First-principles data

1. Cs2Ag2ZrTe4 (space group C222), interstitial H: the study of a defect (r²SCAN+rVV10, against HSE06's band edges) formation energy of the defect with the Fermi level at mid-gap, under growth conditions that favour it 1.88 eV, formation energy of H_i⁺ at the VBM 1.15 eV
2. actinium copper selenide (AcCuSe2) (space group No. 14), H_i: the study of a defect (r²SCAN, against HSE06's band edges) formation energy of the defect with the Fermi level at mid-gap, under growth conditions that favour it 0.98 eV, formation energy of H_i⁺ at the VBM relative to H2 gas 0.65 eV
3. PbBrF (space group P4/nmm), Bi on Pb's site: the study of a defect (r²SCAN+rVV10, against HSE06's band edges) formation energy of the defect with the Fermi level at mid-gap, under growth conditions that favour it -0.29 eV
4. LiB2PS2 (space group No. 119), Be_B: the study of a defect (r²SCAN+rVV10, against HSE06's band edges) formation energy of the defect with the Fermi level at mid-gap, under growth conditions that favour it 0.80 eV